First-principles data

tetragonal Cs3Na2Br5 (I4/mmm) was studied in GGA-PBE, where its me* equals 0.41 m_0. monoclinic Li2TaNbO6 (C2) (uniaxial [010] strain of +1.5%, laterally clamped) was studied in WC, where its me* equals 2.04 m_0.